formula; space group; theory; result
Mg2Pd9Au; P4/mmm; r2SCAN; "interband ε2 (0.5 eV) 132; interband ε2 (0.75 eV) 61; interband ε2 (1 eV) 34; interband ε2 (1.25 eV) 26; interband ε2 (1.5 eV) 21; interband ε2 (2 eV) 16"
La₃ScTe₄; Cmmm, no. 65; r2SCAN+rVV10; "interband ε2 (0.5 eV) 11; interband ε2 (0.75 eV) 4.5; interband ε2 (1 eV) 3.7; interband ε2 (1.25 eV) 3.2; interband ε2 (1.5 eV) 2.7; interband ε2 (2 eV) 3.2"
TmPdSn; P-62m; r2SCAN; "interband ε2 (0.5 eV) 17; interband ε2 (0.75 eV) 8.4; interband ε2 (1 eV) 19; interband ε2 (1.25 eV) 33; interband ε2 (1.5 eV) 35; interband ε2 (2 eV) 17"
VMo₂Al; P4₂/mmc, no. 131; r2SCAN; "interband ε2 (3 eV) 23; interband ε2 (5 eV) 11"
Sc₃Pt₄Al₇; C2/m, no. 12; r2SCAN; "interband ε2 (0.5 eV) 88; interband ε2 (0.75 eV) 53; interband ε2 (1 eV) 43; interband ε2 (1.25 eV) 34; interband ε2 (1.5 eV) 27; interband ε2 (2 eV) 18"
YPtZn₂Al; Imm2, no. 44; r2SCAN; "interband ε2 (3 eV) 12; interband ε2 (5 eV) 7.4"
YPt2GaSi; P4/nmm; r2SCAN; "interband ε2 (3 eV) 7.5; interband ε2 (5 eV) 8.5"
CaYAg₁₀; Pmmm, no. 47; r2SCAN; "interband ε2 (3 eV) 3.3; interband ε2 (5 eV) 4.4"
Sc₃PtAg₂; Cmmm, no. 65; r2SCAN; "interband ε2 (3 eV) 7.1; interband ε2 (5 eV) 8.3"
V₂N (divanadium nitride); Pbcn, no. 60; r2SCAN; "interband ε2 (3 eV) 19; interband ε2 (5 eV) 7.1"
La2U2Se9; Pmma; r2SCAN+rVV10; "interband ε2 (0.5 eV) 16; interband ε2 (0.75 eV) 16; interband ε2 (1 eV) 11; interband ε2 (1.25 eV) 8.4; interband ε2 (1.5 eV) 6.4; interband ε2 (2 eV) 5.1"
Mg₃Ta₂Al₁₈; Fd3̄m, no. 227; r2SCAN; "interband ε2 (3 eV) 22; interband ε2 (5 eV) 6.2"
CaYNi2; Amm2; r2SCAN; "interband ε2 (3 eV) 12; interband ε2 (5 eV) 3.7"
Ca3Pt2As3; Cmcm; r2SCAN; "interband ε2 (3 eV) 11; interband ε2 (5 eV) 6.4"
La3Pd2ZnIn3; P-62m; r2SCAN; "interband ε2 (3 eV) 12; interband ε2 (5 eV) 7.4"
Ga₅Al₇; C2/m, no. 12; r2SCAN; "interband ε2 (3 eV) 4.0; interband ε2 (5 eV) 0.83"